Relaxed structures from a DFT study of OH adsorbed on Ir(111) precovered with 1.9 hfac per nm²

They can include metastable forms and reference structures, such as a clean host or a free molecule. Learned potentials proposed many of the starting structures, and made any amorphous part.

A slab (C15F18H4Ir150O7), relaxed in rev-vdW-DF2 with the first 100 atoms held:
194
Lattice="13.643 0 0 -6.8215 11.8152 0 0 0 30" pbc="T T F"
Ir 1.364 0.788 6
Ir 4.093 0.788 6
Ir 6.821 0.788 6
Ir 9.55 0.788 6
Ir 12.279 0.788 6
Ir 0 3.151 6
Ir 2.729 3.151 6
Ir 5.457 3.151 6
Ir 8.186 3.151 6
Ir 10.914 3.151 6
Ir -1.364 5.514 6
Ir 1.364 5.514 6
Ir 4.093 5.514 6
Ir 6.822 5.514 6
Ir 9.55 5.514 6
Ir -2.729 7.877 6
Ir 0 7.877 6
Ir 2.729 7.877 6
Ir 5.457 7.877 6
Ir 8.186 7.877 6
Ir -4.093 10.24 6
Ir -1.364 10.24 6
Ir 1.364 10.24 6
Ir 4.093 10.24 6
Ir 6.822 10.24 6
Ir 0 0 8.228
Ir 2.729 0 8.228
Ir 5.457 0 8.228
Ir 8.186 0 8.228
Ir 10.914 0 8.228
Ir -1.364 2.363 8.228
Ir 1.364 2.363 8.228
Ir 4.093 2.363 8.228
Ir 6.822 2.363 8.228
Ir 9.55 2.363 8.228
Ir -2.729 4.726 8.228
Ir 0 4.726 8.228
Ir 2.729 4.726 8.228
Ir 5.457 4.726 8.228
Ir 8.186 4.726 8.228
Ir -4.093 7.089 8.228
Ir -1.364 7.089 8.228
Ir 1.364 7.089 8.228
Ir 4.093 7.089 8.228
Ir 6.821 7.089 8.228
Ir -5.457 9.452 8.228
Ir -2.729 9.452 8.228
Ir 0 9.452 8.228
Ir 2.729 9.452 8.228
Ir 5.457 9.452 8.228
Ir 0 1.575 10.456
Ir 2.729 1.575 10.456
Ir 5.457 1.575 10.456
Ir 8.186 1.575 10.456
Ir 10.914 1.575 10.456
Ir -1.364 3.938 10.456
Ir 1.364 3.938 10.456
Ir 4.093 3.938 10.456
Ir 6.822 3.938 10.456
Ir 9.55 3.938 10.456
Ir -2.729 6.301 10.456
Ir 0 6.301 10.456
Ir 2.729 6.301 10.456
Ir 5.457 6.301 10.456
Ir 8.186 6.301 10.456
Ir -4.093 8.665 10.456
Ir -1.364 8.665 10.456
Ir 1.364 8.665 10.456
Ir 4.093 8.665 10.456
Ir 6.821 8.665 10.456
Ir -5.457 11.027 10.456
Ir -2.729 11.027 10.456
Ir 0 11.027 10.456
Ir 2.729 11.027 10.456
Ir 5.457 11.027 10.456
Ir 1.364 0.788 12.684
Ir 4.093 0.788 12.684
Ir 6.821 0.788 12.684
Ir 9.55 0.788 12.684
Ir 12.279 0.788 12.684
Ir 0 3.151 12.684
Ir 2.729 3.151 12.684
Ir 5.457 3.151 12.684
Ir 8.186 3.151 12.684
Ir 10.914 3.151 12.684
Ir -1.364 5.514 12.684
Ir 1.364 5.514 12.684
Ir 4.093 5.514 12.684
Ir 6.822 5.514 12.684
Ir 9.55 5.514 12.684
Ir -2.729 7.877 12.684
Ir 0 7.877 12.684
Ir 2.729 7.877 12.684
Ir 5.457 7.877 12.684
Ir 8.186 7.877 12.684
Ir -4.093 10.24 12.684
Ir -1.364 10.24 12.684
Ir 1.364 10.24 12.684
Ir 4.093 10.24 12.684
Ir 6.822 10.24 12.684
Ir 10.92 0.013 14.901
Ir 1.349 2.35 14.917
Ir 4.104 2.353 14.869
Ir 6.852 2.357 14.949
Ir 12.28 2.352 14.905
Ir -0.01 4.729 14.882
Ir 2.732 4.719 14.872
Ir 5.467 4.724 14.901
Ir 8.177 4.723 14.908
Ir 10.889 4.719 14.91
Ir -4.099 7.1 14.934
Ir -1.367 7.127 14.929
Ir 1.361 7.092 14.87
Ir 4.106 7.081 14.908
Ir 6.819 7.073 14.918
Ir 8.184 9.448 14.881
Ir -2.724 9.452 14.901
Ir -0.006 9.455 14.904
Ir 2.729 9.475 14.908
Ir 5.461 9.465 14.895
Ir -4.095 11.812 14.89
Ir -1.334 11.801 14.905
Ir 8.198 0.007 14.969
Ir 9.544 2.366 14.977
Ir -6.808 11.806 14.967
Ir 4.056 3.915 17.047
Ir 1.378 8.606 17.045
Ir 4.077 8.637 17.049
Ir 0.038 1.581 17.135
Ir 2.741 1.603 17.058
Ir 5.412 1.583 17.061
Ir 10.963 1.589 17.133
Ir 6.769 3.94 17.143
Ir -1.334 3.97 17.052
Ir 1.367 3.97 17.068
Ir 9.597 3.97 17.122
Ir -2.699 6.317 17.061
Ir 0.012 6.291 17.075
Ir 2.707 6.282 17.052
Ir 5.438 6.314 17.127
Ir -4.154 8.635 17.094
Ir 6.796 8.653 17.063
Ir -5.459 10.979 17.116
Ir -0.026 11.021 17.1
Ir 2.735 10.966 17.099
Ir -2.745 11.087 17.097
Ir 8.169 1.584 17.172
Ir 8.191 6.277 17.189
Ir 5.429 10.997 17.199
Ir -1.365 8.667 17.339
O -4.438 9.84 18.845
C -3.149 10.419 19.035
O 3.223 10.877 19.041
O 8.14 1.513 19.138
O 9.414 4.466 19.054
C 8.325 5.315 19.115
O -0.107 10.688 19.107
C 4.511 11.359 19.111
C 11.235 1.104 19.212
O -0.108 1.829 19.211
C 7.062 4.419 19.226
O 5.279 6.043 19.21
C -2.146 9.317 19.266
C -0.721 9.51 19.313
H 7.815 0.639 19.448
H 10.308 1.365 19.746
C 12.401 1.777 19.75
C 5.84 5.026 19.7
H 7.319 3.488 19.752
H -2.531 8.464 19.832
F 1.374 8.514 19.919
F 2.543 0.479 20.023
F 5.184 9.314 20.163
C -3.251 11.429 20.193
F 4.699 0.338 20.341
C 8.537 6.256 20.318
F -3.87 6.808 20.299
C 0.07 8.614 20.28
C 5.209 10.657 20.296
F 7.633 7.258 20.362
F -0.436 7.366 20.372
F 6.503 11.04 20.424
F -1.526 3.89 20.738
F 3.772 4.503 20.761
C 5.106 4.443 20.934
C -1.338 2.586 21.066
F 5.448 3.158 21.146
F -3.47 10.769 21.358
F 8.429 5.562 21.48
F 0.036 9.169 21.512
F 4.582 10.965 21.458
F 11.273 2.191 21.828
F -0.207 2.485 21.779
F 5.429 5.161 22.029

A slab (C15F18H4Ir150O7), relaxed in rev-vdW-DF2 with the first 100 atoms held:
194
Lattice="13.643 0 0 -6.8215 11.8152 0 0 0 30" pbc="T T F"
Ir 1.364 0.788 6
Ir 4.093 0.788 6
Ir 6.821 0.788 6
Ir 9.55 0.788 6
Ir 12.279 0.788 6
Ir 0 3.151 6
Ir 2.729 3.151 6
Ir 5.457 3.151 6
Ir 8.186 3.151 6
Ir 10.914 3.151 6
Ir -1.364 5.514 6
Ir 1.364 5.514 6
Ir 4.093 5.514 6
Ir 6.822 5.514 6
Ir 9.55 5.514 6
Ir -2.729 7.877 6
Ir 0 7.877 6
Ir 2.729 7.877 6
Ir 5.457 7.877 6
Ir 8.186 7.877 6
Ir -4.093 10.24 6
Ir -1.364 10.24 6
Ir 1.364 10.24 6
Ir 4.093 10.24 6
Ir 6.822 10.24 6
Ir 0 0 8.228
Ir 2.729 0 8.228
Ir 5.457 0 8.228
Ir 8.186 0 8.228
Ir 10.914 0 8.228
Ir -1.364 2.363 8.228
Ir 1.364 2.363 8.228
Ir 4.093 2.363 8.228
Ir 6.822 2.363 8.228
Ir 9.55 2.363 8.228
Ir -2.729 4.726 8.228
Ir 0 4.726 8.228
Ir 2.729 4.726 8.228
Ir 5.457 4.726 8.228
Ir 8.186 4.726 8.228
Ir -4.093 7.089 8.228
Ir -1.364 7.089 8.228
Ir 1.364 7.089 8.228
Ir 4.093 7.089 8.228
Ir 6.821 7.089 8.228
Ir -5.457 9.452 8.228
Ir -2.729 9.452 8.228
Ir 0 9.452 8.228
Ir 2.729 9.452 8.228
Ir 5.457 9.452 8.228
Ir 0 1.575 10.456
Ir 2.729 1.575 10.456
Ir 5.457 1.575 10.456
Ir 8.186 1.575 10.456
Ir 10.914 1.575 10.456
Ir -1.364 3.938 10.456
Ir 1.364 3.938 10.456
Ir 4.093 3.938 10.456
Ir 6.822 3.938 10.456
Ir 9.55 3.938 10.456
Ir -2.729 6.301 10.456
Ir 0 6.301 10.456
Ir 2.729 6.301 10.456
Ir 5.457 6.301 10.456
Ir 8.186 6.301 10.456
Ir -4.093 8.665 10.456
Ir -1.364 8.665 10.456
Ir 1.364 8.665 10.456
Ir 4.093 8.665 10.456
Ir 6.821 8.665 10.456
Ir -5.457 11.027 10.456
Ir -2.729 11.027 10.456
Ir 0 11.027 10.456
Ir 2.729 11.027 10.456
Ir 5.457 11.027 10.456
Ir 1.364 0.788 12.684
Ir 4.093 0.788 12.684
Ir 6.821 0.788 12.684
Ir 9.55 0.788 12.684
Ir 12.279 0.788 12.684
Ir 0 3.151 12.684
Ir 2.729 3.151 12.684
Ir 5.457 3.151 12.684
Ir 8.186 3.151 12.684
Ir 10.914 3.151 12.684
Ir -1.364 5.514 12.684
Ir 1.364 5.514 12.684
Ir 4.093 5.514 12.684
Ir 6.822 5.514 12.684
Ir 9.55 5.514 12.684
Ir -2.729 7.877 12.684
Ir 0 7.877 12.684
Ir 2.729 7.877 12.684
Ir 5.457 7.877 12.684
Ir 8.186 7.877 12.684
Ir -4.093 10.24 12.684
Ir -1.364 10.24 12.684
Ir 1.364 10.24 12.684
Ir 4.093 10.24 12.684
Ir 6.822 10.24 12.684
Ir 0.007 0.019 14.897
Ir 2.736 0.019 14.926
Ir 5.447 0.001 14.911
Ir 10.917 0.002 14.876
Ir 1.361 2.374 14.909
Ir 6.797 2.366 14.917
Ir 9.556 2.353 14.89
Ir -2.717 4.718 14.907
Ir -0.001 4.718 14.903
Ir 2.734 4.713 14.929
Ir 5.456 4.724 14.909
Ir 8.176 4.726 14.899
Ir -1.364 7.108 14.908
Ir 1.371 7.1 14.888
Ir 4.099 7.081 14.894
Ir 6.821 7.069 14.913
Ir 9.536 7.079 14.904
Ir 5.459 9.45 14.886
Ir -2.724 9.459 14.899
Ir -0.015 9.468 14.921
Ir 2.727 9.48 14.93
Ir 8.183 9.455 14.88
Ir 1.353 11.805 14.916
Ir 4.087 2.366 14.976
Ir 12.275 2.36 14.957
Ir 8.183 1.615 17.029
Ir 9.55 3.93 17.045
Ir -2.731 6.303 17.048
Ir 0.01 6.329 17.049
Ir -4.118 8.662 17.045
Ir 2.716 1.529 17.109
Ir 10.925 1.536 17.122
Ir 5.492 1.602 17.109
Ir -1.405 3.94 17.131
Ir 4.047 3.974 17.113
Ir 8.2 6.329 17.13
Ir 2.701 6.354 17.062
Ir -1.35 8.641 17.139
Ir 1.372 8.687 17.076
Ir 4.1 8.666 17.074
Ir 6.802 8.657 17.074
Ir -5.475 10.98 17.055
Ir -2.75 10.984 17.141
Ir 2.763 11.014 17.141
Ir 5.5 10.992 17.053
Ir 0.027 1.555 17.191
Ir 1.334 3.977 17.15
Ir 6.855 3.951 17.152
Ir 5.426 6.305 17.192
Ir -0.01 11.061 17.208
O 10.298 0.342 18.796
O 2.22 1.422 19.049
O 5.822 1.218 19.058
C 0.931 1.921 19.116
O 4.2 4.486 19.05
C 5.285 5.34 19.113
C -0.795 11.671 19.12
C 1.057 3.469 19.233
O -1.242 4.222 19.211
C 6.555 4.442 19.229
O 8.371 6.038 19.21
O -1.67 8.655 19.224
C -2.207 11.008 19.217
H 9.556 0.728 19.31
C -0.094 4.205 19.722
C 7.769 5.063 19.724
C -2.255 9.654 19.724
H 6.297 3.531 19.789
H 1.973 3.716 19.791
H -2.878 11.684 19.764
F -6.633 11.7 20.146
F 3.9 6.989 20.169
C 0.235 1.226 20.305
C 5.053 6.299 20.299
F 7.959 0.444 20.426
F 6.061 7.195 20.438
F 0.598 10.136 20.362
C 0.092 11.385 20.351
F 12.611 1.669 20.484
F 9.081 3.299 20.577
F -4.076 8.442 20.628
F 1.058 6.001 20.737
C 8.467 4.455 20.965
C 0.079 5.094 20.978
C -3.091 9.301 20.98
F -1.046 5.75 21.281
F 0.914 1.47 21.453
F 9.394 5.274 21.467
F 4.976 5.599 21.459
F -3.659 10.386 21.534
F -0.619 11.544 21.497
F 7.582 4.148 21.929
F -2.313 8.702 21.899
F 0.45 4.348 22.038

A slab (C15F18H4Ir150O7), relaxed in rev-vdW-DF2 with the first 100 atoms held:
194
Lattice="13.643 0 0 -6.8215 11.8152 0 0 0 30" pbc="T T F"
Ir 1.364 0.788 6
Ir 4.093 0.788 6
Ir 6.821 0.788 6
Ir 9.55 0.788 6
Ir 12.279 0.788 6
Ir 0 3.151 6
Ir 2.729 3.151 6
Ir 5.457 3.151 6
Ir 8.186 3.151 6
Ir 10.914 3.151 6
Ir -1.364 5.514 6
Ir 1.364 5.514 6
Ir 4.093 5.514 6
Ir 6.822 5.514 6
Ir 9.55 5.514 6
Ir -2.729 7.877 6
Ir 0 7.877 6
Ir 2.729 7.877 6
Ir 5.457 7.877 6
Ir 8.186 7.877 6
Ir -4.093 10.24 6
Ir -1.364 10.24 6
Ir 1.364 10.24 6
Ir 4.093 10.24 6
Ir 6.822 10.24 6
Ir 0 0 8.228
Ir 2.729 0 8.228
Ir 5.457 0 8.228
Ir 8.186 0 8.228
Ir 10.914 0 8.228
Ir -1.364 2.363 8.228
Ir 1.364 2.363 8.228
Ir 4.093 2.363 8.228
Ir 6.822 2.363 8.228
Ir 9.55 2.363 8.228
Ir -2.729 4.726 8.228
Ir 0 4.726 8.228
Ir 2.729 4.726 8.228
Ir 5.457 4.726 8.228
Ir 8.186 4.726 8.228
Ir -4.093 7.089 8.228
Ir -1.364 7.089 8.228
Ir 1.364 7.089 8.228
Ir 4.093 7.089 8.228
Ir 6.821 7.089 8.228
Ir -5.457 9.452 8.228
Ir -2.729 9.452 8.228
Ir 0 9.452 8.228
Ir 2.729 9.452 8.228
Ir 5.457 9.452 8.228
Ir 0 1.575 10.456
Ir 2.729 1.575 10.456
Ir 5.457 1.575 10.456
Ir 8.186 1.575 10.456
Ir 10.914 1.575 10.456
Ir -1.364 3.938 10.456
Ir 1.364 3.938 10.456
Ir 4.093 3.938 10.456
Ir 6.822 3.938 10.456
Ir 9.55 3.938 10.456
Ir -2.729 6.301 10.456
Ir 0 6.301 10.456
Ir 2.729 6.301 10.456
Ir 5.457 6.301 10.456
Ir 8.186 6.301 10.456
Ir -4.093 8.665 10.456
Ir -1.364 8.665 10.456
Ir 1.364 8.665 10.456
Ir 4.093 8.665 10.456
Ir 6.821 8.665 10.456
Ir -5.457 11.027 10.456
Ir -2.729 11.027 10.456
Ir 0 11.027 10.456
Ir 2.729 11.027 10.456
Ir 5.457 11.027 10.456
Ir 1.364 0.788 12.684
Ir 4.093 0.788 12.684
Ir 6.821 0.788 12.684
Ir 9.55 0.788 12.684
Ir 12.279 0.788 12.684
Ir 0 3.151 12.684
Ir 2.729 3.151 12.684
Ir 5.457 3.151 12.684
Ir 8.186 3.151 12.684
Ir 10.914 3.151 12.684
Ir -1.364 5.514 12.684
Ir 1.364 5.514 12.684
Ir 4.093 5.514 12.684
Ir 6.822 5.514 12.684
Ir 9.55 5.514 12.684
Ir -2.729 7.877 12.684
Ir 0 7.877 12.684
Ir 2.729 7.877 12.684
Ir 5.457 7.877 12.684
Ir 8.186 7.877 12.684
Ir -4.093 10.24 12.684
Ir -1.364 10.24 12.684
Ir 1.364 10.24 12.684
Ir 4.093 10.24 12.684
Ir 6.822 10.24 12.684
Ir 10.921 0.005 14.902
Ir 1.352 2.348 14.896
Ir 4.089 2.365 14.878
Ir 6.823 2.38 14.904
Ir 9.563 2.358 14.906
Ir -2.717 4.726 14.891
Ir -0.001 4.723 14.876
Ir 2.731 4.726 14.886
Ir 5.474 4.737 14.913
Ir 8.181 4.735 14.9
Ir -1.361 7.104 14.917
Ir 1.339 7.077 14.93
Ir 4.103 7.088 14.893
Ir 6.823 7.092 14.91
Ir 9.535 7.11 14.918
Ir 2.722 9.441 14.888
Ir -2.735 9.46 14.913
Ir -0.021 9.456 14.92
Ir 5.471 9.454 14.928
Ir -4.106 11.799 14.926
Ir -1.367 11.807 14.898
Ir 1.348 11.806 14.907
Ir 6.811 11.812 14.908
Ir -1.365 2.368 14.955
Ir 8.181 9.457 14.977
Ir 5.447 1.6 17.044
Ir 8.182 1.577 17.047
Ir 9.557 3.943 17.046
Ir -2.764 6.285 17.031
Ir 2.71 11.005 17.047
Ir 2.76 1.615 17.055
Ir 10.891 1.609 17.13
Ir -1.326 3.949 17.121
Ir 1.416 3.92 17.052
Ir 6.804 3.912 17.13
Ir 4.09 3.959 17.074
Ir 0.029 6.278 17.141
Ir 2.732 6.294 17.074
Ir -4.097 8.622 17.111
Ir 1.348 8.646 17.076
Ir 4.034 8.662 17.062
Ir 6.767 8.687 17.113
Ir 0.03 11.024 17.133
Ir 5.41 11.034 17.148
Ir -5.424 11.064 17.112
Ir -2.703 11.072 17.143
Ir 0.028 1.564 17.188
Ir 5.439 6.326 17.191
Ir 8.193 6.267 17.154
Ir -1.397 8.659 17.213
O -0.593 5.076 18.791
O 6.397 8.298 19.049
O -5.58 11.561 19.05
C 0.159 0.605 19.115
C 6.202 6.931 19.114
O -3.603 8.539 19.058
C -2.319 9.046 19.128
O 10.718 1.315 19.209
O 7.141 3.911 19.212
C 7.613 6.283 19.232
C -2.451 10.593 19.227
O -0.141 11.307 19.219
C 5.709 11.529 19.231
H -1.293 5.527 19.311
C 11.312 0.332 19.718
C 7.696 4.919 19.717
C -1.309 11.354 19.69
H 8.275 6.962 19.789
H 5.959 10.613 19.788
H -3.373 10.849 19.769
F 1.512 2.308 20.131
F 4.073 7.295 20.157
C 0.398 1.562 20.301
C 5.252 6.653 20.298
F 4.992 5.331 20.445
F -1.802 7.056 20.375
C -1.642 8.411 20.359
F -0.32 8.67 20.427
F -0.643 2.409 20.491
F 9.871 4.948 20.64
F 4.197 1.238 20.704
F 3.522 10.242 20.724
C 5.326 0.513 20.881
F 6.361 1.354 20.992
C 8.583 4.63 20.953
C 3.81 11.543 20.971
F 9.496 0.365 21.277
F 8.542 3.346 21.311
F 0.558 0.856 21.448
F 5.81 7.085 21.456
F -2.209 8.868 21.5
F 8.212 5.392 21.999
F -1.618 11.636 22.034
F 4.641 11.596 22.031

A slab (C15F18H4Ir150O7), relaxed in rev-vdW-DF2 with the first 100 atoms held:
194
Lattice="13.643 0 0 -6.8215 11.8152 0 0 0 30" pbc="T T F"
Ir 1.364 0.788 6
Ir 4.093 0.788 6
Ir 6.821 0.788 6
Ir 9.55 0.788 6
Ir 12.279 0.788 6
Ir 0 3.151 6
Ir 2.729 3.151 6
Ir 5.457 3.151 6
Ir 8.186 3.151 6
Ir 10.914 3.151 6
Ir -1.364 5.514 6
Ir 1.364 5.514 6
Ir 4.093 5.514 6
Ir 6.822 5.514 6
Ir 9.55 5.514 6
Ir -2.729 7.877 6
Ir 0 7.877 6
Ir 2.729 7.877 6
Ir 5.457 7.877 6
Ir 8.186 7.877 6
Ir -4.093 10.24 6
Ir -1.364 10.24 6
Ir 1.364 10.24 6
Ir 4.093 10.24 6
Ir 6.822 10.24 6
Ir 0 0 8.228
Ir 2.729 0 8.228
Ir 5.457 0 8.228
Ir 8.186 0 8.228
Ir 10.914 0 8.228
Ir -1.364 2.363 8.228
Ir 1.364 2.363 8.228
Ir 4.093 2.363 8.228
Ir 6.822 2.363 8.228
Ir 9.55 2.363 8.228
Ir -2.729 4.726 8.228
Ir 0 4.726 8.228
Ir 2.729 4.726 8.228
Ir 5.457 4.726 8.228
Ir 8.186 4.726 8.228
Ir -4.093 7.089 8.228
Ir -1.364 7.089 8.228
Ir 1.364 7.089 8.228
Ir 4.093 7.089 8.228
Ir 6.821 7.089 8.228
Ir -5.457 9.452 8.228
Ir -2.729 9.452 8.228
Ir 0 9.452 8.228
Ir 2.729 9.452 8.228
Ir 5.457 9.452 8.228
Ir 0 1.575 10.456
Ir 2.729 1.575 10.456
Ir 5.457 1.575 10.456
Ir 8.186 1.575 10.456
Ir 10.914 1.575 10.456
Ir -1.364 3.938 10.456
Ir 1.364 3.938 10.456
Ir 4.093 3.938 10.456
Ir 6.822 3.938 10.456
Ir 9.55 3.938 10.456
Ir -2.729 6.301 10.456
Ir 0 6.301 10.456
Ir 2.729 6.301 10.456
Ir 5.457 6.301 10.456
Ir 8.186 6.301 10.456
Ir -4.093 8.665 10.456
Ir -1.364 8.665 10.456
Ir 1.364 8.665 10.456
Ir 4.093 8.665 10.456
Ir 6.821 8.665 10.456
Ir -5.457 11.027 10.456
Ir -2.729 11.027 10.456
Ir 0 11.027 10.456
Ir 2.729 11.027 10.456
Ir 5.457 11.027 10.456
Ir 1.364 0.788 12.684
Ir 4.093 0.788 12.684
Ir 6.821 0.788 12.684
Ir 9.55 0.788 12.684
Ir 12.279 0.788 12.684
Ir 0 3.151 12.684
Ir 2.729 3.151 12.684
Ir 5.457 3.151 12.684
Ir 8.186 3.151 12.684
Ir 10.914 3.151 12.684
Ir -1.364 5.514 12.684
Ir 1.364 5.514 12.684
Ir 4.093 5.514 12.684
Ir 6.822 5.514 12.684
Ir 9.55 5.514 12.684
Ir -2.729 7.877 12.684
Ir 0 7.877 12.684
Ir 2.729 7.877 12.684
Ir 5.457 7.877 12.684
Ir 8.186 7.877 12.684
Ir -4.093 10.24 12.684
Ir -1.364 10.24 12.684
Ir 1.364 10.24 12.684
Ir 4.093 10.24 12.684
Ir 6.822 10.24 12.684
Ir 2.725 0.006 14.882
Ir 5.461 0.007 14.898
Ir 8.167 0.011 14.911
Ir 10.912 0.001 14.878
Ir 9.555 2.345 14.941
Ir 1.374 2.383 14.883
Ir 4.108 2.382 14.928
Ir 6.818 2.365 14.908
Ir 12.275 2.358 14.9
Ir 0.02 4.736 14.914
Ir 2.736 4.739 14.911
Ir 8.173 4.722 14.934
Ir 10.916 4.716 14.884
Ir -1.351 7.08 14.905
Ir 1.369 7.082 14.897
Ir 4.109 7.076 14.927
Ir 6.826 7.086 14.914
Ir 9.544 7.089 14.901
Ir -2.744 9.444 14.906
Ir 8.186 9.436 14.919
Ir -0.002 9.466 14.902
Ir 2.738 9.452 14.879
Ir 5.472 9.468 14.946
Ir 6.816 11.811 14.9
Ir 5.462 4.727 14.978
Ir 0.049 1.606 17.044
Ir -2.716 6.28 17.047
Ir -1.368 8.66 17.044
Ir 1.369 8.68 17.045
Ir -2.76 11.03 17.047
Ir 2.691 11.015 17.044
Ir 2.709 1.534 17.054
Ir 10.916 1.559 17.132
Ir -1.346 3.929 17.075
Ir 4.088 3.892 17.113
Ir 9.612 3.944 17.066
Ir 6.868 3.958 17.113
Ir -0.035 6.299 17.126
Ir 5.42 6.33 17.113
Ir -4.079 8.698 17.131
Ir 4.055 8.705 17.066
Ir -5.468 11.034 17.076
Ir 0.002 11.001 17.128
Ir 5.435 11.044 17.131
Ir 5.439 1.534 17.152
Ir 8.179 1.594 17.186
Ir 1.388 3.926 17.191
Ir 2.703 6.343 17.152
Ir 8.233 6.308 17.16
Ir 6.806 8.66 17.182
O 11.572 0.385 18.813
O 7.235 3.568 19.049
O 5.572 6.853 19.047
C 7.429 2.2 19.113
O 3.572 3.773 19.053
C 2.289 4.285 19.114
C 6.66 7.705 19.113
C 6.02 1.552 19.234
C 2.428 5.829 19.235
O 0.132 6.588 19.21
C 7.923 6.807 19.239
O -3.909 8.41 19.213
O -0.323 10.996 19.211
H 12.318 0.812 19.287
C 5.934 0.186 19.713
C 1.286 6.585 19.71
C 9.152 7.413 19.712
H 5.353 2.23 19.787
H 7.668 5.892 19.794
H 3.346 6.071 19.79
F 1.535 2.252 20.15
F 9.554 2.578 20.16
F 5.262 9.345 20.162
C 8.38 1.922 20.296
C 1.572 3.598 20.295
C 6.421 8.667 20.294
F 8.653 0.604 20.434
F 0.295 4.028 20.443
F 7.42 9.575 20.426
F 3.819 0.419 20.754
F 9.961 5.458 20.783
F 2.548 8.292 20.762
C 1.469 7.495 20.949
C -3.793 6.797 20.95
C -1.769 11.71 20.953
F -2.571 7.307 21.134
F 0.399 8.268 21.159
F -1.894 10.398 21.175
F 7.818 2.344 21.456
F 2.223 3.856 21.455
F 6.352 7.973 21.457
F 5.584 0.475 22.049
F 1.688 6.742 22.048
F 9.112 7.023 22.058
